First-principles data

Rb2AlGaS4 (C2, no. 5), 1 + 1 superlattice by DFT-HSE06 -> average distance from Al to its 4 nearest neighbors 2.255 Å, average distance from Ga to its 4 nearest neighbors 2.282 Å
Ti2AgAu (Pmm2, no. 25), 1 + 1 superlattice by v2-sregTM -> theoretical energy gap 0.0 eV
CaZnOS (P63mc) by DFT-HSE06 -> length of lattice vector a 3.758 Å, cell parameter along the c axis 11.46 Å, ρ_calc 3.638 g/cm3, average nearest-neighbour interatomic distance 2.118 Å, average distance from Ca to its 3 nearest neighbors 2.283 Å; vs experimental value: a = 3.757 Å (hexagonal), density 3.66 g/cm³ (hexagonal, calculated from lattice parameters)
BaSrNi6 (R-3m), 2 + 2 superlattice by DFT-PBEsol -> ρ_calc 6.611 g/cm3, average nearest-neighbour interatomic distance 2.467 Å, length of lattice vector a 4.040 Å, cell parameter along the c axis 61.52 Å